Simulation summary

* (11$\bar{2}$0) Ga$_2$BSbAs$_2$ surface (P3m1, no. 156), film thickness 9.7 Å: PBEsol surface energy 0.73 J/m^2
* (100) Ti$_3$TaNi$_2$Al$_6$ surface (P2/m, no. 10), film thickness 20.2 Å: SevenNet-0 (machine-learned potential) surface energy 1.43 J/m^2
* AgAl (P-6m2), (11-20) surface, 8.9 Å film: r²SCAN (remark: doubtful: it includes the strain energy of another functional's geometry) surface energy 0.96 J/m^2
* (110) ZnCdTe$_2$ surface (I$\bar{4}$2d, no. 122), film thickness 4.5 Å: PBEsol surface energy 0.26 J/m^2
* (101) tetragonal TlInTe$_2$ surface, film thickness 10.9 Å: PBEsol surface energy 0.40 J/m^2
* (010) MnCoP surface (Pnma, no. 62), film thickness 3.4 Å: PBEsol surface energy 2.47 J/m^2
* (110) zinc-blende CdSe surface, film thickness 4.3 Å: LDA surface energy 0.42 J/m^2
* (11$\bar{2}$0) PdNi surface (R$\bar{3}$m, no. 166), film thickness 8.1 Å: LDA (remark: doubtful: it includes the strain energy of another functional's geometry) surface energy 2.25 J/m^2
* (11$\bar{2}$0) InAlN$_2$ surface (P3m1, no. 156), film thickness 5.0 Å: PBE+D3(BJ) (remark: doubtful: it includes the strain energy of another functional's geometry) surface energy 1.82 J/m^2
* (101) Th$_2$Cu surface (I4/mcm, no. 140), film thickness 8.9 Å: r²SCAN surface energy 1.30 J/m^2
* (11$\bar{2}$0) hexagonal close-packed Ru surface, film thickness 5.4 Å: PBEsol (remark: doubtful: it includes the strain energy of another functional's geometry) surface energy 3.89 J/m^2
* (100) KAlF$_4$ surface (I$\bar{4}$m2, no. 119), film thickness 18.3 Å: LDA (remark: doubtful: it includes the strain energy of another functional's geometry) surface energy 0.23 J/m^2
* In3AsSb2 (P3m1), (11-20) surface, 4.5 Å film: PET-MAD-S 1.6 (machine-learned potential) surface energy 0.41 J/m^2
* VNbC2 (P-6m2), (11-20) surface, 7.6 Å film: r²SCAN (remark: doubtful: it includes the strain energy of another functional's geometry) surface energy 3.04 J/m^2
* (100) β-tin-type InSb surface, film thickness 8.7 Å: PW91 surface energy 0.35 J/m^2
* Hf5ZrN6 (C2/m), (100) surface, 14.5 Å film: PBE surface energy 2.72 J/m^2
* (11$\bar{2}$0) CuPt-ordered InGaP$_2$ surface, film thickness 6.1 Å: PBEsol+D3(BJ) (remark: doubtful: it includes the strain energy of another functional's geometry) surface energy 1.02 J/m^2
* RhPtO4 (Cmmm), (010) surface, 12.9 Å film: PBE surface energy 0.85 J/m^2
* (110) TaTiRu$_2$ surface (P4/mmm, no. 123), film thickness 6.6 Å: r²SCAN (remark: doubtful: it includes the strain energy of another functional's geometry) surface energy 2.49 J/m^2
* MoRuN2 (P63/mmc), (11-20) surface, 5.8 Å film: PET-OMAD-S (machine-learned potential) surface energy 2.03 J/m^2
* (100) Al$_5$P$_3$As$_2$ surface (Imm2, no. 44), film thickness 3.9 Å: PBE (remark: doubtful: it includes the strain energy of another functional's geometry) surface energy 0.65 J/m^2
* InAlSb2 (P3m1), (11-20) surface, 11.2 Å film: MACE-MPA-0 (machine-learned potential) surface energy 0.40 J/m^2
* wurtzite ZnSe (P63mc), (11-20) surface, 6.1 Å film: Stillinger-Weber (force field) surface energy 0.95 J/m^2 [measured: ZnSe (F-43m): surface energy = 0.6 J/m² ((110) face, fracture energy, fracture experiments)]
* (11$\bar{2}$0) LiIr surface (P$\bar{6}$m2, no. 187), film thickness 5.3 Å: SevenNet-l3i5 (machine-learned potential) surface energy 2.13 J/m^2
* (010) In$_2$AlN$_3$ surface (Imm2, no. 44), film thickness 5.1 Å: PBE (remark: doubtful: it includes the strain energy of another functional's geometry) surface energy 1.56 J/m^2
* (11$\bar{2}$0) HfMoN$_2$ surface (P$\bar{6}$m2, no. 187), film thickness 8.9 Å: r²SCAN surface energy 1.59 J/m^2
* (001) Cs$_2$O surface (Pnnm, no. 58), film thickness 4.2 Å: PBEsol+D3 surface energy 0.31 J/m^2
* NaBi (P4/mmm), (110) surface, 9.6 Å film: MACE-MPA-0 (machine-learned potential) surface energy 0.24 J/m^2
* (010) TaNbO$_5$ surface (P2$_1$/m, no. 11), film thickness 9.6 Å: MACE-MPA-0+D3(BJ) (machine-learned potential) surface energy 0.91 J/m^2
* (001) rock-salt HfC surface, film thickness 7.0 Å: PBEsol (remark: doubtful: it includes the strain energy of another functional's geometry) surface energy 2.01 J/m^2 [measured: HfC (phase not stated): mean surface energy = 2.13 J/m² (1723 K, multiphase equilibrium)]
* (001) θ-Al$_2$O$_3$ surface (C2/m, no. 12), film thickness 11.0 Å: rigid-ion Morse (force field) surface energy 2.45 J/m^2 [measured: Al2O3 (phase not stated): mean surface energy = 0.905 J/m² (face)]
* WMo (Cmmm), (100) surface, 11.1 Å film: r²SCAN (remark: doubtful: it includes the strain energy of another functional's geometry) surface energy 3.89 J/m^2